DFT results

At the GGA-PBEsol level, ZnTlNaS2 (space group C2/m) shows an electron effective mass of 0.50 m0. According to r2SCAN meta-GGA, La4Sr2BaO9 (space group R3) has an electron effective mass of 0.59 m0. According to GGA-PBEsol, BeCaBaN2 (space group Cmcm) has an electron effective mass of 0.31 m0. According to GGA-PBEsol, GaPbIO6 (space group P312) has an electron effective mass of 0.48 m0. At the mTASK level, TaAlBa2O6 (space group Fm-3m) (remark: doubtful) shows an electron effective mass of 0.97 m0. At the r2SCAN meta-GGA level, AuSc3O6 (space group P-1) shows an electron effective mass of 1.72 m0. According to HLE16, Na2Cs2OI2 (space group I4/mmm) has an electron effective mass of 0.44 m0. At the TASK level, ordered Cs0.5Rb0.5K0.75Na0.25S (space group Fmm2) shows an electron effective mass of 0.42 m0. According to EV93, BaSrAuBi (space group F-43m) has an electron effective mass of 0.15 m0. At the r2SCAN+D3(BJ) level, InGaSb2O8 (space group P-1) shows an electron effective mass of 0.25 m0. According to r2SCAN+D3(BJ)-ATM, ordered In0.25Ga0.5Al0.25Sb (space group R3m) (remark: doubtful: the gap is so narrow that the bands may be inverted) has an electron effective mass of 0.03 m0. At the GGA-PBEsol level, Zn2CdBeTe4 (space group R3m) shows an electron effective mass of 0.10 m0.